Simulation summary

Q: What does PBEsol give for a (100) slab of Eu2CN2Cl2 in C2/m (9.4 Å thick)?
A: The IP is 1.8 eV.

Q: What does LDA give for a (11-20) slab of GaInP2 in R-3m (9.9 Å thick)?
A: The IP is 5.0 eV.

Task: estimate the HSE06 result for a (11-20) slab of InCdTlBr6 in P312 (14.0 Å thick).
Answer: IP 7.7 eV

Task: estimate the r²SCAN result for the (100) surface of Ag3AsS4 in Pmn21 (7.7 Å film).
Answer: IP 6.0 eV

Task: estimate the PBEsol result for a (001) slab of lutetium vanadate in P2/c (10.1 Å thick).
Answer: IP 7.3 eV

Task: estimate the mTASK result for a (010) slab of MgSiPAs in Cc (8.3 Å thick).
Answer: IP 5.4 eV

Q: What does LDA give for the (11-20) surface of CsLiHgF6 in P312 (5.5 Å film) (remark: doubtful: the cells may differ in a second way, such as a distortion that only some of them made, so their differences needn't come from the stated change)?
A: The IP is 8.0 eV.

Q: What does N12-SX give for a two-dimensional (2D) nanosheet of BiSbS3 in C2/m (1-layer)?
A: The IP is 6.5 eV.